Computed values

crystal; space group; system; method; ΔE vs. the undeformed cell [meV per atom]; ⟨σ∥⟩ (tension positive) [GPa]
alpha-quartz SiO2; P3_221, no. 154; (0001) biaxial strain, ε = -1%; Vashishta (force field); 0.591; -0.768